Computed values

rVV10 run on HfSnPt2Se8 (space group C2/m), neutral Hf-on-Pt antisite, 24-atom cell finished: electronic density of states near the Fermi level (within about 0.4 eV) = 0.267 states/eV per atom